Relaxed structures from a DFT study of these cases:
- HfCl4 adsorbed on a full inhibitor layer of (dimethylamino)trimethylsilane (bound by SiMe3(NMe2) + H* → SiC3H9* + C2H7N; 2.8 per nm²) on hydroxylated wurtzite ZnO(0001), with 5.6 bridging OH per nm²
- the reaction O-[C3H9Si]* + HfCl4 → O-HfCl3* + [C3H9Si]Cl at a full inhibitor layer of (dimethylamino)trimethylsilane (bound by SiMe3(NMe2) + H* → SiC3H9* + C2H7N; 2.8 per nm²) on hydroxylated wurtzite ZnO(0001), with 5.6 bridging OH per nm²
- the reaction O-H* + HfCl4 → O-HfCl3* + HCl at a full inhibitor layer of (dimethylamino)trimethylsilane (bound by SiMe3(NMe2) + H* → SiC3H9* + C2H7N; 2.8 per nm²) on hydroxylated wurtzite ZnO(0001), with 5.6 bridging OH per nm²
- the reaction HfCl4 → HfCl3* + Cl* at a full inhibitor layer of (dimethylamino)trimethylsilane (bound by SiMe3(NMe2) + H* → SiC3H9* + C2H7N; 2.8 per nm²) on hydroxylated wurtzite ZnO(0001), with 5.6 bridging OH per nm²
- HfCl4 adsorbed on a full inhibitor layer of (dimethylamino)trimethylsilane (bound by SiMe3(NMe2) + H* → SiC3H9* + C2H7N; 2.8 per nm²), less one molecule per cell, on hydroxylated wurtzite ZnO(0001), with 5.6 bridging OH per nm²
- the reaction HfCl4 → HfCl3* + Cl* at a full inhibitor layer of (dimethylamino)trimethylsilane (bound by SiMe3(NMe2) + H* → SiC3H9* + C2H7N; 2.8 per nm²), less one molecule per cell, on hydroxylated wurtzite ZnO(0001), with 5.6 bridging OH per nm²
- the reaction O-H* + HfCl4 → O-HfCl3* + HCl at a full inhibitor layer of (dimethylamino)trimethylsilane (bound by SiMe3(NMe2) + H* → SiC3H9* + C2H7N; 2.8 per nm²), less one molecule per cell, on hydroxylated wurtzite ZnO(0001), with 5.6 bridging OH per nm²
- the reaction O-[C3H9Si]* + HfCl4 → O-HfCl3* + [C3H9Si]Cl at a full inhibitor layer of (dimethylamino)trimethylsilane (bound by SiMe3(NMe2) + H* → SiC3H9* + C2H7N; 2.8 per nm²), less one molecule per cell, on hydroxylated wurtzite ZnO(0001), with 5.6 bridging OH per nm²

They can include metastable forms and reference structures, such as a clean host or a free molecule. Learned potentials proposed many of the starting structures, and made any amorphous part.

A slab (C9Cl4H40HfO72Si3Zn64), relaxed in r2SCAN+rVV10 with the first 72 atoms held:
193
Lattice="12.9027 0 0 -6.4513 11.174 0 0 0 27.5" pbc="T T F"
H -0.041 1.796 6
H 6.411 1.796 6
H -1.653 4.59 6
H 4.798 4.59 6
H -3.266 7.383 6
H 3.185 7.383 6
H -4.879 10.177 6
H 1.572 10.177 6
O -0.044 1.796 6.964
O 3.194 1.811 6.997
O 6.407 1.796 6.964
O 9.645 1.811 6.997
O -1.657 4.589 6.964
O 1.581 4.605 6.997
O 4.794 4.589 6.964
O 8.033 4.605 6.997
O -3.27 7.383 6.964
O -0.032 7.398 6.997
O 3.182 7.383 6.964
O 6.42 7.398 6.997
O -4.883 10.176 6.964
O -1.644 10.192 6.997
O 1.569 10.176 6.964
O 4.807 10.192 6.997
Zn 4.696 0.817 7.592
Zn 11.148 0.817 7.592
Zn 1.662 0.919 7.625
Zn 8.113 0.919 7.625
Zn 3.084 3.61 7.592
Zn 9.535 3.61 7.592
Zn 0.049 3.712 7.625
Zn 6.5 3.712 7.625
Zn 1.471 6.404 7.592
Zn 7.922 6.404 7.592
Zn -1.564 6.506 7.625
Zn 4.887 6.506 7.625
Zn -0.142 9.197 7.592
Zn 6.309 9.197 7.592
Zn -3.177 9.299 7.625
Zn 3.275 9.299 7.625
O 1.54 0.836 9.559
O 7.991 0.836 9.559
O 4.808 0.884 9.586
O 11.26 0.884 9.586
O -0.073 3.629 9.559
O 6.379 3.629 9.559
O 3.196 3.677 9.586
O 9.647 3.677 9.586
O -1.686 6.423 9.559
O 4.766 6.423 9.559
O 1.583 6.471 9.586
O 8.034 6.471 9.586
O -3.298 9.216 9.559
O 3.153 9.216 9.559
O -0.03 9.264 9.586
O 6.421 9.264 9.586
Zn 3.163 1.796 10.166
Zn 9.615 1.796 10.166
Zn 1.551 4.59 10.166
Zn 8.002 4.59 10.166
Zn -0.062 7.383 10.166
Zn 6.389 7.383 10.166
Zn -1.675 10.177 10.166
Zn 4.776 10.177 10.166
Zn -0.034 1.787 10.272
Zn 6.417 1.787 10.272
Zn -1.647 4.58 10.272
Zn 4.804 4.58 10.272
Zn -3.26 7.374 10.272
Zn 3.191 7.374 10.272
Zn -4.873 10.168 10.272
Zn 1.578 10.168 10.272
O 9.618 1.78 12.113
O 7.966 4.565 12.118
O -0.11 7.345 12.13
O 6.359 7.363 12.11
O 4.725 10.137 12.124
O -1.707 10.166 12.143
O -0.049 1.811 12.218
O 3.129 1.798 12.165
O 6.426 1.793 12.229
O -1.627 4.611 12.219
O 1.52 4.555 12.183
O 4.82 4.58 12.248
O -3.246 7.404 12.223
O 3.2 7.387 12.236
O -4.861 10.171 12.21
O 1.581 10.165 12.22
Zn 11.226 0.825 12.735
Zn 4.767 0.855 12.713
Zn 9.617 3.664 12.683
Zn 1.528 6.464 12.717
Zn 7.999 6.453 12.698
Zn -0.079 9.214 12.71
Zn 6.375 9.235 12.709
Zn 8.06 0.858 12.845
Zn 3.168 3.669 12.767
Zn 1.524 0.836 12.885
Zn 6.435 3.645 12.924
Zn 4.82 6.457 12.911
Zn 3.176 9.244 12.949
Zn -0.09 3.636 12.956
Zn -1.679 6.447 12.972
Zn -3.278 9.242 12.961
O 9.584 3.646 14.594
O 7.934 6.419 14.606
O -0.068 9.195 14.644
O 6.344 9.241 14.617
O 11.202 0.779 14.656
O 4.756 0.922 14.691
O 1.535 6.473 14.671
O 1.52 0.861 14.849
O 8.125 0.871 14.82
O 3.181 3.691 14.801
O 6.472 3.562 14.938
O -1.697 6.432 14.941
O 4.849 6.452 14.891
O -3.231 9.309 14.933
O -0.076 3.635 14.981
O 3.114 9.26 14.96
Zn 3.122 1.798 15.157
Zn 1.542 4.644 15.166
Zn 9.74 1.859 15.302
Zn -1.578 10.212 15.334
Zn 6.433 1.652 15.39
Zn 8.081 4.635 15.356
Zn 3.157 7.346 15.442
Zn -0.075 7.381 15.442
Zn 6.486 7.466 15.403
Zn 1.428 10.165 15.438
Zn 4.844 4.55 15.503
Zn 4.859 10.165 15.456
Zn -0.219 1.696 15.617
Zn -3.451 7.305 15.598
Zn -5.033 10.095 15.601
Zn -1.867 4.502 15.653
O 7.93 8.259 16.646
O -0.127 11.079 16.62
O 9.402 5.404 16.684
O 6.355 11.115 16.705
O 10.948 2.638 16.791
O 2.784 6.388 17.18
O 0.607 7.802 17.195
H 4.042 0.873 17.283
O 4.818 4.516 17.407
H 1.956 6.927 17.366
H 3.399 2.538 17.518
H 9.167 5.376 17.619
H 7.751 8.05 17.574
Cl 4.821 8.55 17.579
H -0.086 10.964 17.576
H 6.224 10.959 17.644
H 8.56 0.836 17.694
H 2.312 1.102 17.713
H -2.446 7.34 17.695
H 3.563 10.993 17.717
C 3.326 1.49 17.842
H -2.146 9.083 17.847
C 9.5 0.641 18.225
Si 10.521 2.218 18.335
Hf 4.482 6.108 18.306
C -2.003 8.112 18.334
H -0.669 5.238 18.372
H 8.477 3.649 18.64
Si -0.205 7.651 18.604
Cl 6.858 6.35 18.991
H -0.196 1.207 19.086
C -0.191 5.857 19.141
H 9.232 0.271 19.22
C 9.417 3.473 19.171
H 5.575 3.189 19.318
H 9.913 4.435 19.326
H 0.827 5.486 19.287
H -2.594 8.118 19.253
H 6.29 1.577 19.428
C -0.873 2.002 19.405
H -0.288 2.925 19.42
H 0.649 9.783 19.572
Si 3.847 1.451 19.652
C 5.518 2.235 19.845
C 0.607 8.736 19.89
H -1.813 10.299 19.919
H -0.738 5.695 20.074
H 1.637 8.408 20.06
H -3.565 10.391 20.145
H 9.146 3.1 20.164
C -2.62 10.901 20.338
H 11.746 1.789 20.439
Cl 3.509 5.799 20.419
Cl 2.415 2.509 20.697
H 5.757 2.398 20.897
H 0.087 8.701 20.851
H -2.476 10.941 21.42

A slab (C6Cl3H31HfO72Si2Zn64), relaxed in r2SCAN+rVV10 with the first 72 atoms held:
179
Lattice="12.9027 0 0 -6.4513 11.174 0 0 0 27.5" pbc="T T F"
H -0.041 1.796 6
H 6.411 1.796 6
H -1.653 4.59 6
H 4.798 4.59 6
H -3.266 7.383 6
H 3.185 7.383 6
H -4.879 10.177 6
H 1.572 10.177 6
O -0.044 1.796 6.964
O 3.194 1.811 6.997
O 6.407 1.796 6.964
O 9.645 1.811 6.997
O -1.657 4.589 6.964
O 1.581 4.605 6.997
O 4.794 4.589 6.964
O 8.033 4.605 6.997
O -3.27 7.383 6.964
O -0.032 7.398 6.997
O 3.182 7.383 6.964
O 6.42 7.398 6.997
O -4.883 10.176 6.964
O -1.644 10.192 6.997
O 1.569 10.176 6.964
O 4.807 10.192 6.997
Zn 4.696 0.817 7.592
Zn 11.148 0.817 7.592
Zn 1.662 0.919 7.625
Zn 8.113 0.919 7.625
Zn 3.084 3.61 7.592
Zn 9.535 3.61 7.592
Zn 0.049 3.712 7.625
Zn 6.5 3.712 7.625
Zn 1.471 6.404 7.592
Zn 7.922 6.404 7.592
Zn -1.564 6.506 7.625
Zn 4.887 6.506 7.625
Zn -0.142 9.197 7.592
Zn 6.309 9.197 7.592
Zn -3.177 9.299 7.625
Zn 3.275 9.299 7.625
O 1.54 0.836 9.559
O 7.991 0.836 9.559
O 4.808 0.884 9.586
O 11.26 0.884 9.586
O -0.073 3.629 9.559
O 6.379 3.629 9.559
O 3.196 3.677 9.586
O 9.647 3.677 9.586
O -1.686 6.423 9.559
O 4.766 6.423 9.559
O 1.583 6.471 9.586
O 8.034 6.471 9.586
O -3.298 9.216 9.559
O 3.153 9.216 9.559
O -0.03 9.264 9.586
O 6.421 9.264 9.586
Zn 3.163 1.796 10.166
Zn 9.615 1.796 10.166
Zn 1.551 4.59 10.166
Zn 8.002 4.59 10.166
Zn -0.062 7.383 10.166
Zn 6.389 7.383 10.166
Zn -1.675 10.177 10.166
Zn 4.776 10.177 10.166
Zn -0.034 1.787 10.272
Zn 6.417 1.787 10.272
Zn -1.647 4.58 10.272
Zn 4.804 4.58 10.272
Zn -3.26 7.374 10.272
Zn 3.191 7.374 10.272
Zn -4.873 10.168 10.272
Zn 1.578 10.168 10.272
O 3.122 1.77 12.134
O 9.62 1.778 12.112
O 1.48 4.6 12.131
O 7.977 4.562 12.114
O -0.091 7.354 12.142
O 6.361 7.353 12.114
O 4.741 10.132 12.13
O -0.002 1.811 12.223
O 6.416 1.765 12.225
O -1.647 4.613 12.208
O 4.834 4.569 12.228
O -3.269 7.422 12.219
O 3.198 7.388 12.248
O -4.866 10.206 12.239
O -1.695 10.156 12.17
O 1.573 10.153 12.245
Zn 3.119 3.662 12.637
Zn 11.256 0.844 12.683
Zn 9.618 3.661 12.703
Zn 8 6.441 12.713
Zn 6.396 9.223 12.714
Zn 4.738 0.861 12.753
Zn 8.059 0.863 12.839
Zn 1.533 6.454 12.785
Zn -0.085 9.2 12.773
Zn 6.451 3.621 12.879
Zn -0.081 3.656 12.933
Zn 4.814 6.438 12.886
Zn -1.686 6.458 12.926
Zn 3.186 9.244 12.933
Zn 1.567 0.872 12.995
Zn -3.287 9.252 12.971
O 11.242 0.794 14.603
O 9.568 3.63 14.616
O 3.087 3.759 14.557
O 7.94 6.383 14.623
O 6.34 9.148 14.633
O 4.7 0.931 14.716
O 1.577 6.489 14.745
O -0.067 9.153 14.749
O 8.129 0.889 14.819
O 6.482 3.532 14.891
O -0.134 3.659 14.913
O 4.818 6.37 14.885
O -1.737 6.46 14.873
O 1.587 0.927 14.989
O -3.261 9.296 14.969
O 3.148 9.279 14.992
Zn 9.769 1.844 15.295
Zn 4.798 4.418 15.26
Zn 1.505 4.603 15.324
Zn -1.606 10.242 15.344
Zn 6.392 1.642 15.419
Zn 3.181 1.98 15.417
Zn 8.074 4.611 15.406
Zn 3.176 7.344 15.424
Zn 6.459 7.353 15.43
Zn 1.44 10.208 15.386
Zn 4.875 10.188 15.358
Zn -0.087 7.312 15.489
Zn -0.201 1.721 15.586
Zn -1.844 4.538 15.581
Zn -3.451 7.29 15.588
Zn -5.05 10.076 15.601
O -0.11 11.112 16.624
O 9.477 5.39 16.69
O 7.846 8.18 16.693
O 6.256 10.946 16.689
O 11.032 2.536 16.758
O 4.032 3.148 16.888
O 1.826 4.837 17.3
O 0.222 6.843 17.331
H 1.222 5.653 17.44
H 9.352 5.267 17.634
H 7.776 8.036 17.641
H 6.19 10.811 17.638
H -0.14 11.106 17.586
Cl 6.147 5.183 17.747
H -2.048 8.965 17.661
Cl 3.595 7.23 17.755
H 8.908 0.651 17.97
Hf 3.679 4.615 18.021
H 3.947 10.879 17.964
H -2.689 7.429 18.25
Si 10.813 2.172 18.349
H 1.224 9.534 18.254
C 9.887 0.538 18.455
C -1.995 8.242 18.485
H 8.738 3.514 18.749
Si -0.249 7.578 18.705
H 0.254 1.398 18.813
H 0.058 3.123 19.066
C -0.43 2.154 19.207
C 9.722 3.421 19.219
C 0.871 9.018 19.151
H 10.187 4.41 19.262
H -2.364 8.751 19.38
H 9.687 0.235 19.486
H 1.762 8.679 19.682
H 0.362 9.749 19.788
H -0.874 5.497 19.924
C -0.211 6.345 20.108
Cl 3.397 3.868 20.222
H 0.799 5.945 20.24
H -0.524 1.991 20.283
H 9.553 3.11 20.254
H -0.507 6.802 21.056
